tetragonal CuO (space group P4$_{2}$/mmc), F incorporated on the O sublattice, F doping level: 25% | r²SCAN | lattice parameter a: 2.919 Å | c lattice constant: 5.258 Å | ⟨d⟩ from the doped site to its 4 NNs: 2.068 Å
(110)-oriented orthorhombic Au$_{3}$Pd$_{4}$ surface (space group Immm), film thickness 11.4 Å | BEEF-vdW | workfunction: 5.54 eV
SrNi2Si2 (space group I4/mmm) | MACE-MPA-0 (machine-learned potential) | C$_{44}$: 56.64 GPa | isotropic Poisson ratio (VRH): 0.209 | longitudinal wave velocity of the polycrystalline aggregate: 4.973 km s⁻¹ | v$_{t}$ (polycrystal): 3.016 km s⁻¹ | θ$_{D}$ from the mean sound velocity: 386.4 K
SrCo4RhP2 (space group Immm) | r²SCAN | v$_{t}$ (polycrystal): 3.365 km s⁻¹ | θ$_{D}$ from the mean sound velocity: 464.6 K
cubic Ta$_{4}$Ba$_{3}$O$_{12}$ (space group Im$\bar{3}$m), Sb incorporated on the Ta sublattice, 1 out of 8 | HISS | DOS within ~0.4 eV of E$_{F}$: 0.077 states/eV per atom
tetragonal BeH$_{2}$ (space group I$\bar{4}$2d), neutral native H interstitial, Be-rich environment, 48 atoms per supercell | MACE-MPA-0 (machine-learned potential) | formation energy: 1.46 eV
monoclinic MoZnO$_{4}$ (space group P2/c), Au incorporated on the Mo sublattice, 1 out of 4 | rVV10 (remark: doubtful: it includes the strain energy of another functional's geometry) | substitution energy: 10.17 eV
Fe2TlSe2 (space group I4/mmm), Cu substituting for Fe, 1 in 10 | PBEsol+DMFT | largest long-lived d-shell local moment in the paramagnetic state: 2.861 μB | largest instantaneous d-shell magnetic moment: 2.989 μB
trigonal Sb$_{3}$Te$_{2}$S (space group P$\bar{3}$m1), neutral missing Te atom (site 1 of 2), supercell size: 48 atoms | HSE06+D3(BJ) | calculated highest occupied to lowest unoccupied eigenvalue gap: 0.129 eV
cubic Co$_{7}$Hf$_{4}$Ge$_{6}$ (space group Im$\bar{3}$m), In incorporated on the Hf sublattice, 1 out of 8 | r²SCAN | substitution energy: 2.68 eV
trigonal Ir$_{2}$Fe (space group P$\bar{3}$m1) | GGA-PBEsol | lowest zone-centre optic mode frequency (negative when imaginary): 90.31 1/cm
(010)-oriented orthorhombic AlPt$_{3}$Fe$_{2}$ surface (space group Cmmm), film thickness 17.5 Å | GGA-PBEsol | average nearest-neighbor distance: 2.602 Å | slab thickness between the outermost nuclei: 15.72 Å | minimum atomic pair distance r$_{min}$: 2.540 Å